Calculated properties

According to DFT (PBEsol), Mg3MoN4 (Pmn2_1) (-0.75% biaxial strain parallel to (010)) has a volume per atom of 12.6 Å³ per atom. According to MACE-MPA-0+D3(BJ) (machine-learned potential), Mg3Cd2ZnS6 (P3m1) has a volume per atom of 22.8 Å³ per atom.